First-principles data

Within HSE, the point defect Mn_{Zn} in wurtzite ZnO (charge +2, spin 3/2, about Cs symmetry, nucleus: Zn with 4 O at 1.93 to 2.04 Å, 3.33 Å from the atom with the most spin, mean of 2 alike) is found to have a quadrupole coupling constant of ⁶⁷Zn of 17.8 MHz, a quadrupole asymmetry parameter of 0.29, a local spin population from Voronoi analysis of 0.008 electrons, a N_s↑ − N_s↓ in the atom's PAW sphere of 0.002 electrons, a p-orbital spin population in the atom's PAW sphere of 0.003 electrons and an integrated d spin density inside the atomic PAW sphere of 0.002 electrons. Within r2SCAN on HSE06 geometries, Cr on Ga's site in InGaZnO4 in P2/m (Ga and Zn ordered in rows, charge +1, spin 1, about Cs symmetry, nucleus: Zn with 4 O at 1.96 to 2.01 Å, 3.23 Å from the atom with the most spin, mean of 2 alike) is found to have a quadrupole coupling constant of ⁶⁷Zn of -7.25 MHz and a local spin population from Voronoi analysis of 0.003 electrons.